When Nb5B6 (Cmmm, orthorhombic) (-0.8% (100) biaxial strain) is calculated with mBEEF, the mean density of states in a window of roughly ±0.4 eV centred on E_F is 0.267 states/eV per atom.

We ran r2SCAN on A15 Cr3Ir (-1.5% (001) biaxial strain) and found that its mean density of states in a window of roughly ±0.2 eV centred on E_F is 1.404 states/eV per atom, its strain energy is 9.201 meV atom⁻¹ and its avg. in-plane stress (+ = tension) is -8.368 GPa.

When KCO2H (Cmcm, orthorhombic) (+2% biaxial strain in (100), no Poisson relaxation) is calculated with PBEsol, the conduction-band effective mass is 1.97 m0.

When Ca2La2Pd2CuAg (Cm, monoclinic) is calculated with PBEsol, the mean atomic volume is 24 A^3/atom.